formula; space group; system; theory; remark; calculated lowest direct band-gap energy E_dir [eV]; expt.
Sr2Ag2AsPO8; Amm2; +1% uniaxial strain along [010]; DD-RSH-CAM; -; 6.282; -
Sc3InN4; I4/mmm; -; evGW@r2SCAN; -; 2.067; -
Al2PAs; P-4m2; -2.4% uniaxial strain along [001]; r2SCANh; -; 2.087; -
tetragonal GaAl2P2As; I-4m2, no. 119; -; rSCAN; -; 2.040; -
tetragonal BeCdO2; I-42d, no. 122; -; SCAN+rVV10; -; 1.946; -
BaSr2ZnSi2O8; P-3m1; -; DD-r2SCANH; -; 8.221; -
monoclinic scandium oxide; C2/m, no. 12; -; DD-RSH-CAM; -; 7.393; Sc2O3 (cubic, Ia-3): band gap = 6.0 eV
monoclinic Ga2S2Te; Cc, no. 9; uniaxial strain ∥ [100]: +3%, transverse dimensions constant; evGW0@PBEsol; -; 2.954; -
NaLi2BiI6; R3; -; PBEsol; -; 2.671; -
monoclinic MgVAsO2F8; Cm, no. 8; at the lattice parameters of MgNbVO2F8; BEEF-vdW; -; 1.911; -
CdSn3O4; Amm2; +1% biaxial strain in the (001) plane; HSE06+D3(BJ); doubtful; 1.907; -
monoclinic KAgH2; C2/m, no. 12; -; r2SCAN; -; 2.266; -